Compound  Functional  Single-crystal elastic constant C33 [GPa]  Single-crystal elastic constant C44 [GPa]  Single-crystal elastic constant C66 [GPa]
hexagonal tantalum diboride  HSE06  494  230  250